Simulation summary

DFT-r2SCAN run on Ta₃VC₂As₂ [P3m1, no. 156] finished: plasma frequency ω_p = 4.59 eV, RMS Fermi velocity = 5.54 ×10⁵ m/s, electrical resistivity times electron MFP = 13.4 ×10⁻¹⁶ Ω m², minimum unscreened plasma frequency = 4.46 eV, ħω_p (max) = 4.84 eV, ρλ along the most favorable axis = 12.8 ×10⁻¹⁶ Ω m²
DFT-r2SCAN run on ScSnNbO6 [P42nm] finished: V_zz(Sc) = 2.49 ×10²¹ V/m², η of the EFG at Sc = 0.26, modulus of the scandium nuclear quadrupole coupling e²Qq/h = 13.2 MHz, highest nuclear quadrupole resonance frequency of scandium = 2.82 MHz, V_zz(Sn) = -4.42 ×10²¹ V/m², η of the EFG at Sn = 0.00
DFT-r2SCAN run on intermetallic Mg₂Zn₃Al [Fmmm, no. 69] finished: closest Zn–Zn contact distance = 2.50 Å, shortest Zn–Al distance = 2.54 Å, shortest Mg–Zn distance = 2.93 Å, shortest Mg–Al distance = 2.96 Å
DFT-r2SCAN run on intermetallic Ni₅Al [Cmmm, no. 65] finished: closest Ni–Ni contact distance = 2.45 Å, shortest Ni–Al distance = 2.49 Å
DFT-r2SCAN run on intermetallic MnAgAu₄Al₂ [R3̄m, no. 166] finished: total DOS at the Fermi energy calculated with SOC = 0.31 per eV per atom
r²SCAN+rVV10 run on rubidium lithium plutonium sulfide RbLiPuS₃ [P2₁/m, no. 11] finished: shortest Li–S distance = 2.41 Å, shortest Pu–S distance = 2.60 Å, shortest Rb–S distance = 3.40 Å
r²SCAN+rVV10 run on rubidium manganese uranium selenide Rb₂Mn₂USe₆ [C2/m, no. 12] finished: μ_Mn = 4.14 Bohr magnetons, μ_U = 1.58 Bohr magnetons
r²SCAN+rVV10 run on sodium lithium indium bromide NaLi₂InBr₆ [R3, no. 146] finished: shortest Li–Br distance = 2.65 Å, shortest In–Br distance = 2.68 Å, shortest Na–Br distance = 2.84 Å
DFT-r2SCAN run on intermetallic Y₃ScZn₂ [P4/mmm, no. 123] finished: abs. cross section per particle volume (small sphere in water, 400–700 nm) = 18 μm²/μm³, abs. cross section per particle volume (small sphere in water, 700–1350 nm) = 7.1 μm²/μm³
DFT-r2SCAN run on ScHf2ZrP4 [P2/m] finished: elastic modulus c11 = 240 GPa, elastic modulus c12 = 68.9 GPa, elastic modulus c13 = 97.6 GPa, elastic modulus c22 = 241 GPa, elastic modulus c23 = 97.7 GPa, elastic modulus c33 = 212 GPa
DFT-r2SCAN run on scandium indium iridium oxide Sc₂InIrO₈ [Cmmm, no. 65] finished: Pugh ratio (K/G) = 2.60, v_l = 6.68 km s⁻¹, shear wave velocity = 3.37 km s⁻¹, v_m = 3.77 km s⁻¹, T_Debye = 490 K, κ_L,min = 1.4 W/(m K)
DFT-r2SCAN run on intermetallic Zr₄IrPd [P4/mcc, no. 124] finished: reflectivity for light of wavelength 450 nm = 50 %, reflectivity for light of wavelength 550 nm = 58 %, reflectivity for light of wavelength 633 nm = 62 %, reflectivity for light of wavelength 650 nm = 61 %